Computed values

α-cristobalite SiO2(101) with a single-silanol density of 4.9 nm⁻², band of the antisymmetric Si-C stretch of CH3 bonded to Si (mixed with the motion of the slab's own bonds; rock of CH3 bonded to Si; 2 modes per cell) at the reacting site before the step O-SiMe3* + SiCl4 → O-SiCl3* + SiMe3Cl (earlier: SiMe3(NMe2) binds at O-H and loses NMe2 as HNMe2), simulation cell of 1.6 nm²
functional: r²SCAN+rVV10
remark: such values missed their lab check in r2SCAN+rVV10; less sure, as it couples to atoms that were held
intensity-weighted mean harmonic frequency: 690 cm-1
harmonic frequency ω of the deuterated analog (D for H): 589 cm-1